rVV10 run on Bi2GaSbTe6 (Cm) finished: energy relative to the Pm order with 30% unlike pairs = -2.622 meV/atom